First-principles data

At the GGA-PBE level, YRuBi in F-43m, #216 shows an elastic modulus C44 of 27.97 GPa, a polycrystalline Poisson's ratio ν (Hill average) of 0.334, a longitudinal sound speed in the polycrystalline material of 3.876 km/s, a polycrystalline transverse sound velocity of 1.937 km/s and a θD from the mean sound velocity of 222.4 K.

At the SevenNet-0+D3(BJ) (machine-learned potential) level, Ga4AlPAs4 in R3m, #160 shows an elastic modulus C44 of 25.73 GPa, a polycrystalline Poisson's ratio ν (Hill average) of 0.319, an empirically estimated Vickers hardness of 4.320 GPa, a longitudinal sound speed in the polycrystalline material of 4.759 km/s, a polycrystalline transverse sound velocity of 2.456 km/s and a θD from the mean sound velocity of 290.9 K.

According to PET-OMat-S (machine-learned potential), Cu4CdCaSn2S8 in P-42m, #111 has an elastic modulus C44 of 16.26 GPa.

According to PET-OMAD-S (machine-learned potential), Ca2CdH6 in I4/mmm, #139 has an elastic modulus C44 of 2.31 GPa and a polycrystalline Poisson's ratio ν (Hill average) of 0.393.

According to SevenNet-l3i5+D3(BJ) (machine-learned potential), Li3AgBr4 in R-3m has an elastic modulus C44 of 10.96 GPa.

According to MACE-MPA-0 (machine-learned potential), PbSiGe2 in P-4m2 has an elastic modulus C44 of 21.24 GPa, a polycrystalline Poisson's ratio ν (Hill average) of 0.331, a longitudinal sound speed in the polycrystalline material of 3.352 km/s, a polycrystalline transverse sound velocity of 1.687 km/s and a θD from the mean sound velocity of 189.4 K.

According to Stillinger-Weber (force field), HgZn5S5Te in P3m1, #156 has an elastic modulus C44 of 19.38 GPa, a polycrystalline Poisson's ratio ν (Hill average) of 0.425, a longitudinal sound speed in the polycrystalline material of 4.485 km/s, a polycrystalline transverse sound velocity of 1.615 km/s and a θD from the mean sound velocity of 195.1 K.

At the PET-OMat-S (machine-learned potential) level, FeNi3GaAl3 in P4mm, #99 shows an elastic modulus C44 of 112.5 GPa, a polycrystalline Poisson's ratio ν (Hill average) of 0.310, a longitudinal sound speed in the polycrystalline material of 6.176 km/s, a polycrystalline transverse sound velocity of 3.238 km/s and a θD from the mean sound velocity of 470.7 K.

According to EAM (force field), Fe2CoNi in R-3m, #166 has an elastic modulus C44 of 42.33 GPa, a polycrystalline Poisson's ratio ν (Hill average) of 0.355, a longitudinal sound speed in the polycrystalline material of 4.999 km/s, a polycrystalline transverse sound velocity of 2.367 km/s and a θD from the mean sound velocity of 353.8 K.

At the r²SCAN level, L12 LuGa3 shows an elastic modulus C44 of 43.27 GPa, a polycrystalline Poisson's ratio ν (Hill average) of 0.258, a longitudinal sound speed in the polycrystalline material of 3.931 km/s, a polycrystalline transverse sound velocity of 2.245 km/s and a θD from the mean sound velocity of 283.1 K. As measured, LuGa3 (Pm-3m) has a Debye temperature of 187 K (single crystal, Grüneisen-Bloch fit to resistivity).

At the GGA-PBE level, In2AsSb in P-4m2, #115 shows an elastic modulus C44 of 27.04 GPa, a polycrystalline Poisson's ratio ν (Hill average) of 0.286, an empirically estimated Vickers hardness of 3.144 GPa, a longitudinal sound speed in the polycrystalline material of 3.616 km/s, a polycrystalline transverse sound velocity of 1.980 km/s and a θD from the mean sound velocity of 204.2 K.

According to MACE-MPA-0 (machine-learned potential), Ba2ZrSnO6 in P4/mmm, #123 has an elastic modulus C44 of 79.18 GPa, a polycrystalline Poisson's ratio ν (Hill average) of 0.250, a longitudinal sound speed in the polycrystalline material of 6.234 km/s, a polycrystalline transverse sound velocity of 3.598 km/s and a θD from the mean sound velocity of 481.8 K.

At the PET-OMat-S (machine-learned potential) level, Ga4Al3Sb7 in R3m, #160 shows an elastic modulus C44 of 25.58 GPa, a polycrystalline Poisson's ratio ν (Hill average) of 0.246, an empirically estimated Vickers hardness of 4.343 GPa, a longitudinal sound speed in the polycrystalline material of 4.230 km/s, a polycrystalline transverse sound velocity of 2.454 km/s and a θD from the mean sound velocity of 260.6 K.

According to MACE-MPA-0 (machine-learned potential), B2AsSb in P-4m2, #115 has an elastic modulus C44 of 72.74 GPa, a polycrystalline Poisson's ratio ν (Hill average) of 0.310, an empirically estimated Vickers hardness of 8.468 GPa, a longitudinal sound speed in the polycrystalline material of 6.001 km/s, a polycrystalline transverse sound velocity of 3.147 km/s and a θD from the mean sound velocity of 415.9 K.

At the MACE-MPA-0 (machine-learned potential) level, Ti4In2BO in P-3m1, #164 shows an elastic modulus C44 of 65.84 GPa.

According to GGA-PBEsol, WZn3 in Pm-3m, #221 has an elastic modulus C44 of 110.7 GPa, a polycrystalline Poisson's ratio ν (Hill average) of 0.279, a longitudinal sound speed in the polycrystalline material of 5.002 km/s, a polycrystalline transverse sound velocity of 2.768 km/s and a θD from the mean sound velocity of 382.6 K.